{"formula": "restructured a-Si₃N₄ with NH₂ and NH", "case": "recoil ejection of Si(NH2) from the surface, COM kick to Si(NH₂) along the outward normal, 3 Si-N bonds to slab, group's Si at depth 2.25 Å from topmost atom, A_cell = 1.16 nm², T = 0 K", "xc": "r2SCAN", "remark": "a learned potential made the glass", "mean length of its Si-N bonds to the surface (before the kick) [Å]": 1.73, "Si-N bond length within the group (before the kick) [Å]": 1.69, "mean N-H bond length within the group (before the kick) [Å]": 1.01, "total Bader charge of the group (before the kick) [e]": 2.31, "Bader charge of the kicked Si (before the kick) [e]": 3.06, "mean Bader charge of the N bonded to it (before the kick) [e]": -2.09}